Calculated properties

[r2SCAN+rVV10] wurtzite GaN co-doped with Mg (16.7% of cation sites) and Ti (16.7% of cation sites), stress-free, one quasi-random Ga32Mg8Ti8N48 cell: average Z*_Born(Ga) for directions perpendicular to c = 2.73 e, mean c-axis Born effective charge of Ga = 2.84 e, average Z*_Born(Mg) for directions perpendicular to c = 1.91 e, mean c-axis Born effective charge of Mg = 2.08 e, average Z*_Born(Ti) for directions perpendicular to c = 3.51 e, mean c-axis Born effective charge of Ti = 3.79 e
[r2SCAN+rVV10] wurtzite GaN with B on 8.33% of the cation sites, stress-free, one quasi-random Ga44B4N48 cell: average Z*_Born(Ga) for directions perpendicular to c = 2.62 e, mean c-axis Born effective charge of Ga = 2.76 e, average Z*_Born(B) for directions perpendicular to c = 2.37 e, mean c-axis Born effective charge of B = 2.42 e, average Z*_Born(N) for directions perpendicular to c = -2.60 e, mean c-axis Born effective charge of N = -2.73 e
[r2SCAN+rVV10] wurtzite GaN alloyed with Y at 16.7% of the cation sites, (0001) film at -3% biaxial strain, one quasi-random Ga40Y8N48 cell: average Z*_Born(Ga) for directions perpendicular to c = 2.62 e, mean c-axis Born effective charge of Ga = 2.78 e, average Z*_Born(Y) for directions perpendicular to c = 3.31 e, mean c-axis Born effective charge of Y = 3.44 e, average Z*_Born(N) for directions perpendicular to c = -2.74 e, mean c-axis Born effective charge of N = -2.89 e
[r2SCAN+rVV10] tetragonal (P42/nmc) ZrO2 with Ga on 6.25% of the cation sites and F on 3.12% of the anion sites, stress-free, one quasi-random Zr30Ga2O62F2 cell: average dynamical charge of Ga, Born (transverse) = 3.38 e, average dynamical charge of Zr, Born (transverse) = 5.36 e, average dynamical charge of O, Born (transverse) = -2.65 e, average dynamical charge of F, Born (transverse) = -1.63 e
[r2SCAN+rVV10] wurtzite GaN co-doped with Zn (12.5% of cation sites) and Sn (12.5% of cation sites), stress-free, one quasi-random Ga36Zn6Sn6N48 cell: average Z*_Born(Ga) for directions perpendicular to c = 2.67 e, mean c-axis Born effective charge of Ga = 2.80 e, average Z*_Born(Sn) for directions perpendicular to c = 3.28 e, mean c-axis Born effective charge of Sn = 3.49 e, average Z*_Born(Zn) for directions perpendicular to c = 1.94 e, mean c-axis Born effective charge of Zn = 2.08 e
[r2SCAN+rVV10] wurtzite GaN alloyed with Sc at 25% of the cation sites, (0001) film at -1% biaxial strain, one quasi-random Ga36Sc12N48 cell: average Z*_Born(Ga) for directions perpendicular to c = 2.67 e, mean c-axis Born effective charge of Ga = 2.79 e, average Z*_Born(Sc) for directions perpendicular to c = 3.04 e, mean c-axis Born effective charge of Sc = 3.25 e, average Z*_Born(N) for directions perpendicular to c = -2.76 e, mean c-axis Born effective charge of N = -2.90 e
[r2SCAN+rVV10] monoclinic P21/c Hf₀.₅Zr₀.₅O₂ with 12.5% cation-site Ga doping and 3.12% of O sites vacant for charge compensation, clamped to the polar phase's (001) plane at 0% biaxial strain, in its own lowest orientation, one quasi-random Hf14Zr14Ga4O62 cell: average dynamical charge of Ga, Born (transverse) = 3.49 e, average dynamical charge of Hf, Born (transverse) = 5.11 e, average dynamical charge of Zr, Born (transverse) = 5.15 e, average dynamical charge of O, Born (transverse) = -2.54 e
[r2SCAN+rVV10] wurtzite GaN with In on 16.7% of the cation sites, (0001) film at -2% biaxial strain, one quasi-random Ga40In8N48 cell: average Z*_Born(Ga) for directions perpendicular to c = 2.63 e, mean c-axis Born effective charge of Ga = 2.79 e, average Z*_Born(In) for directions perpendicular to c = 2.74 e, mean c-axis Born effective charge of In = 2.91 e, average Z*_Born(N) for directions perpendicular to c = -2.65 e, mean c-axis Born effective charge of N = -2.81 e
[r2SCAN+rVV10] wurtzite GaN co-doped with Zn (16.7% of cation sites) and Si (16.7% of cation sites), (0001) film at 0% biaxial strain, one quasi-random Ga32Zn8Si8N48 cell: average Z*_Born(Ga) for directions perpendicular to c = 2.66 e, mean c-axis Born effective charge of Ga = 2.79 e, average Z*_Born(Zn) for directions perpendicular to c = 1.88 e, mean c-axis Born effective charge of Zn = 2.00 e, average Z*_Born(Si) for directions perpendicular to c = 3.18 e, mean c-axis Born effective charge of Si = 3.27 e
[r2SCAN+rVV10] wurtzite GaN co-doped with Mg (4.17% of cation sites) and Ta (2.08% of cation sites), stress-free, one quasi-random Ga45Mg2TaN48 cell: average Z*_Born(Ga) for directions perpendicular to c = 2.65 e, mean c-axis Born effective charge of Ga = 2.78 e, average Z*_Born(Mg) for directions perpendicular to c = 1.86 e, mean c-axis Born effective charge of Mg = 1.98 e, average Z*_Born(Ta) for directions perpendicular to c = 3.61 e, mean c-axis Born effective charge of Ta = 4.27 e
[r2SCAN+rVV10] monoclinic P21/c ZrO₂ with 12.5% cation-site Ga doping and 3.12% of O sites vacant for charge compensation, clamped to the polar phase's (001) plane at 0% biaxial strain, in its own lowest orientation, one quasi-random Zr28Ga4O62 cell: average dynamical charge of Ga, Born (transverse) = 3.60 e, average dynamical charge of Zr, Born (transverse) = 5.22 e, average dynamical charge of O, Born (transverse) = -2.59 e
[r2SCAN+rVV10] wurtzite GaN with compensating vacancies on 4.17% of the cation sites and compensating vacancies on 4.17% of the N sites, stress-free, Ga46N46 cell: average Z*_Born(Ga) for directions perpendicular to c = 2.61 e, mean c-axis Born effective charge of Ga = 2.69 e, average Z*_Born(N) for directions perpendicular to c = -2.61 e, mean c-axis Born effective charge of N = -2.69 e